Computed values

compound & case & method & remark & binding energy E$_{b}$ (> 0 if bound) with respect to the H interstitial 5.5 Å deep in Si, for E$_{F}$ at the Si VBM [eV] & binding energy E$_{b}$ vs. H_i located 5.5 Å into the Si (E$_{F}$ at mid-gap of Si, positive = bound) [eV] & binding energy relative to interstitial H at a depth of 5.5 Å in the Si (positive if bound) with the Fermi level at the Si conduction band minimum [eV] \\
\hline
C on Si's site with added H near the interface of Si4O5N2 on Si(001) & 3.5 Å into the Si from interface 1 & HSE & one site in one model; not checked against measurements & 0.89 & 1.22 & 1.23 \\